DFT results

According to PBE, a (100) slab of η2-AlCu (film 6.0 angstroms in thickness) has a surface energy of 1.4 J/m².
According to PET-OMat-S (machine-learned potential), a (110) slab of potassium gallium phosphide (K3GaP2) (C2/c) (film 21.8 angstroms in thickness) has a surface energy of 0.2 J/m².
At the PW91 level, a (010) slab of orthorhombic NiSiTi (Pnma) (film 7.3 angstroms in thickness) (remark: doubtful: it includes the strain energy of another functional's geometry) shows a surface energy of 2.6 J/m².
At the AM05 level, a (100) slab of hafnium platinum silicide (HfPtSi2) (Pmn21) (film 8.2 angstroms in thickness) shows a surface energy of 1.4 J/m².
At the PET-OMAD-S (machine-learned potential) level, a (11-20) slab of ordered Mg0.25Cd0.5Zn0.25S (P3m1) (film 4.0 angstroms in thickness) shows a surface energy of 0.4 J/m².
At the optB88-vdW level, a (110) slab of half-Heusler GePtTi (film 10.5 angstroms in thickness) (remark: doubtful: it includes the strain energy of another functional's geometry) shows a surface energy of 2.1 J/m².
According to PET-MAD-S 1.6+D3(BJ) (machine-learned potential), a (0001) slab of gallium aluminum oxide (GaAlO3) (R-3) (film 13.3 angstroms in thickness) has a surface energy of 1.5 J/m².
According to PBE, the (010) surface of CoNi3Si2 (P21/m) (7.3 Å film) (remark: doubtful: it includes the strain energy of another functional's geometry) has a surface energy of 2.1 J/m².
At the optB88-vdW level, the (110) surface of CdO (F-43m) (7.3 Å film) shows a surface energy of 0.9 J/m². When CdO (Fm-3m) is measured, the mean surface energy is 0.5 J/m² (rough surface enthalpy from heat of dissolution of powder, heat of solution calorimetry).
According to PET-MAD-S 1.6 (machine-learned potential), a (11-20) slab of ordered Mg0.5Cd0.5Se (P3m1) (film 8.6 angstroms in thickness) has a surface energy of 0.4 J/m².
According to PBEsol, the (11-20) surface of Zr2CN (R-3m) (9.8 Å film) has a surface energy of 3.3 J/m².
At the PET-MAD-S 1.6+D3(BJ) (machine-learned potential) level, a (001) slab of titanium platinum silicide (TiPtSi) (Pnma) (film 7.3 angstroms in thickness) shows a surface energy of 2.8 J/m².
At the SevenNet-l3i5 (machine-learned potential) level, the (001) surface of stishovite (SiO2) (P42/mnm) (4.0 Å film) shows a surface energy of 2.8 J/m². Measurements on SiO2 (amorphous) find a mean surface energy of 0.259 J/m² (296 K, surface enthalpy, dried precipitated silica gel, heat of solution calorimetry).
At the PBEsol level, the (0001) surface of MoPb2 (P6422) (12.6 Å film) (remark: doubtful: the cell's symmetry or starting geometry may have kept it from a lower structure) shows a surface energy of 0.7 J/m².
At the PET-OMAD-S (machine-learned potential) level, a (110) slab of chalcopyrite CGSe (film 5.9 angstroms in thickness) shows a surface energy of 0.4 J/m².
According to LDA, a (110) slab of lead germanide (PbGe) (F-43m) (film 9.1 angstroms in thickness) has a surface energy of 0.8 J/m².